Task: estimate the r²SCAN result for CaSrSb (I4/mmm) (spin-restricted).
Answer: calculated E_g 0.36 eV

Task: estimate the PBE result for IrHf (Cmcm).
Answer: calculated E_g 0.00 eV

Q: What does r2SCAN+rVV10 give for Cs3As (R-3)?
A: The calculated E_g is 0.00 eV.

Q: What does HSE06 give for DySiS3 (R-3) (remark: 4f levels left out)?
A: The calculated E_g is 2.13 eV.

Task: estimate the HSE06 result for CaF2 (Fm-3m).
Answer: calculated E_g 9.53 eV
Measurements on it find a band gap of 12.0 eV (approximate value).

Task: estimate the PBE result for Be2Ni2CoTm (Cmmm) (remark: 4f levels left out).
Answer: calculated E_g 0.00 eV

Task: estimate the PBEsol result for hexagonal La2O3 (P-3m1).
Answer: calculated E_g 3.77 eV
In experiments on it, the band gap is 5.4 eV.

Task: estimate the r²SCAN result for delafossite FeCuO2.
Answer: calculated E_g 0.64 eV
In the lab, it shows a band gap of 1.5 eV (p-type).

Q: What does HSE06 give for TaCeO4 (Cmc21)?
A: The calculated E_g is 2.98 eV.

Task: estimate the HSE06 result for Si3N4 (Pbam).
Answer: calculated E_g 4.71 eV
As measured, Si3N4 (amorphous) has a band gap of 5.0 eV (approximate value).

Task: estimate the HSE06 result for ordered Cd0.25Zn0.75Te (Cm).
Answer: calculated E_g 1.88 eV

Q: What does HSE06 give for HfHgLi2F8 (I-4)?
A: The calculated E_g is 6.07 eV.